H4KNaPd in I-4m2, no. 119; PBEsol; static ε_r 9.6
cubic perovskite F3KMg; PBE; static ε_r 6.9 [observed: static permittivity = 5.98]
AlInO6Sc2 in R3, no. 146; PBE; static ε_r 17.1
GeO4Si in C2221, no. 20; PBEsol; static ε_r 4.8
rock salt ClLi; PBEsol; static ε_r 11.5 [observed: static permittivity = 10.62]
Al3As5Ga2 in Imm2, no. 44; PBEsol (remark: doubtful); static ε_r 13.1
GeHfN8Si4 in Pm, no. 6; PBEsol; static ε_r 10.8
Li3PSe2S2 in Fmm2; r2SCAN; static ε_r 7.2
Al2BIn3N6 in P31m, no. 157; PBE (remark: doubtful); static ε_r 13.9
BrClK2O6 in R3m, no. 160; r2SCAN+D3(BJ)-ATM; static ε_r 5.8
MgO4SiZn in Imma, no. 74; PBE; static ε_r 10.5
Al2AsP in P-4m2, no. 115; r2SCAN; static ε_r 9.8
Al2BiO6Sc in R3, no. 146; PBEsol; static ε_r 27.9
MgZn3F8 in Immm; r2SCAN; static ε_r 6.9
AlAs3Ga3P in R3m, no. 160; PBEsol (remark: doubtful); static ε_r 14.0
AlAs2Ga3P2 in Pm, no. 6; PBEsol (remark: doubtful); static ε_r 13.0